Simulation summary

crystal	space group	method	result	experiment
La2FeAlO6	R-3	r2SCAN+U	density 6.55 g/cm3; formation energy with respect to competing phases 21 meV/atom	-
CaBe(CO3)2	I-42d	r2SCAN	density 2.77 g/cm3; crystal binding energy relative to isolated atoms 6.05 eV/atom	-
SrCa2Tl	I-4	r2SCAN+rVV10	density 4.12 g/cm3; crystal binding energy relative to isolated atoms 2.49 eV/atom	-
RbCrMo2O8	P-3	r2SCAN+rVV10	density 4.01 g/cm3; formation energy with respect to competing phases -4 meV/atom; crystal binding energy relative to isolated atoms 5.55 eV/atom	-
NaIrO3	Fd-3m	PBE	density 6.70 g/cm3; formation energy with respect to competing phases 15 meV/atom; crystal binding energy relative to isolated atoms 4.61 eV/atom; DOS(E_F) 0.80 per eV per atom	-
ZrTiTaB6	P-6m2	r2SCAN	density 7.63 g/cm3; formation energy with respect to competing phases 18 meV/atom; crystal binding energy relative to isolated atoms 7.12 eV/atom; DOS(E_F) 0.21 per eV per atom	-
LaSeBr	P21/c	r2SCAN+rVV10	density 5.14 g/cm3; crystal binding energy relative to isolated atoms 5.12 eV/atom	-
Bi2AlSe2BrCl4	P-1	r2SCAN+rVV10	density 4.94 g/cm3; formation energy with respect to competing phases -3 meV/atom; crystal binding energy relative to isolated atoms 3.28 eV/atom	-
UZrO4Cl2	Amm2	r2SCAN+rVV10	density 5.38 g/cm3; formation energy with respect to competing phases 188 meV/atom; crystal binding energy relative to isolated atoms 6.14 eV/atom	-
CeThN3	C2/m	r2SCAN	density 9.02 g/cm3; crystal binding energy relative to isolated atoms 6.41 eV/atom	-
BaMnSbAs	Imm2	r2SCAN+rVV10	density 5.85 g/cm3; formation energy with respect to competing phases 14 meV/atom; crystal binding energy relative to isolated atoms 3.83 eV/atom	-
lead(IV) fluoride (PbF4)	I4/mmm	r2SCAN	density 6.40 g/cm3; formation energy with respect to competing phases 20 meV/atom; crystal binding energy relative to isolated atoms 3.31 eV/atom	density = 6.7 g/cm³ (293 K), cohesive energy = 3.02 eV per atom (heats of formation)
RbSnAs	P63mc	r2SCAN+rVV10	density 4.69 g/cm3; formation energy with respect to competing phases -26 meV/atom; crystal binding energy relative to isolated atoms 2.94 eV/atom	-
lutetium oxide fluoride (LuOF)	P4/nmm	r2SCAN+rVV10	density 9.31 g/cm3; crystal binding energy relative to isolated atoms 6.94 eV/atom	-
CsLiAu2Te2	Cccm	r2SCAN+rVV10	density 6.99 g/cm3; formation energy with respect to competing phases 24 meV/atom	-
Cs4BaU3O12	Im-3	PBEsol	density 7.29 g/cm3	-
caesium uranate (Cs2UO4)	I4/mmm	r2SCAN+U	density 6.48 g/cm3; formation energy with respect to competing phases -106 meV/atom	density = 6.6 g/cm³ (tetragonal, 298 K)
LiThFeH5	C2221	r2SCAN	density 6.40 g/cm3; formation energy with respect to competing phases 53 meV/atom; crystal binding energy relative to isolated atoms 3.39 eV/atom	-
AcTh2P2	P4/nmm	r2SCAN	density 8.37 g/cm3; crystal binding energy relative to isolated atoms 5.80 eV/atom	-
VPdPt	Cmcm	r2SCAN	density 13.53 g/cm3; formation energy with respect to competing phases -15 meV/atom; crystal binding energy relative to isolated atoms 5.32 eV/atom; DOS(E_F) 0.49 per eV per atom	-
γ-magnesium orthogermanate	-	r2SCAN	density 4.39 g/cm3; crystal binding energy relative to isolated atoms 5.23 eV/atom	density = 4.38 g/cm³ (spinel)
Ti2Ta3SiC4	P63/mmc	PBE	density 9.91 g/cm3; formation energy with respect to competing phases 18 meV/atom; crystal binding energy relative to isolated atoms 7.81 eV/atom; DOS(E_F) 0.38 per eV per atom	-
alpha-PbSnF4	P4/nmm	r2SCAN	density 6.84 g/cm3; formation energy with respect to competing phases 4 meV/atom; crystal binding energy relative to isolated atoms 4.09 eV/atom	density = 6.57 g/cm³ (tetragonal, X-ray density)
Cu2ZnTiSe4	I-4	r2SCAN	density 5.26 g/cm3; formation energy with respect to competing phases 69 meV/atom; crystal binding energy relative to isolated atoms 3.72 eV/atom	-
YPt2In	P63/mmc	r2SCAN	density 12.22 g/cm3; formation energy with respect to competing phases -42 meV/atom; crystal binding energy relative to isolated atoms 5.54 eV/atom; DOS(E_F) 0.56 per eV per atom	-
sodium tetrathiovanadate (Na3VS4)	P-421c	PBE	density 2.29 g/cm3; formation energy with respect to competing phases 25 meV/atom; crystal binding energy relative to isolated atoms 3.65 eV/atom	-
LuFeF6	R-3	r2SCAN+U	density 4.71 g/cm3; formation energy with respect to competing phases 43 meV/atom	-
LuNi2Pb	Fm-3m	r2SCAN	density 12.45 g/cm3; formation energy with respect to competing phases 109 meV/atom; crystal binding energy relative to isolated atoms 4.37 eV/atom; DOS(E_F) 0.56 per eV per atom	-
CaThI4	P3m1	r2SCAN+rVV10	density 5.68 g/cm3; formation energy with respect to competing phases 36 meV/atom; crystal binding energy relative to isolated atoms 3.90 eV/atom	-
CeNiBN	P4/nmm	r2SCAN	density 7.68 g/cm3; formation energy with respect to competing phases -16 meV/atom; crystal binding energy relative to isolated atoms 6.01 eV/atom; DOS(E_F) 0.54 per eV per atom	-
Sr2CaSnSe4	Cm	r2SCAN	density 4.61 g/cm3; crystal binding energy relative to isolated atoms 4.25 eV/atom	-
KSnBr5	R32	r2SCAN+rVV10	density 4.02 g/cm3; formation energy with respect to competing phases 47 meV/atom; crystal binding energy relative to isolated atoms 2.78 eV/atom	-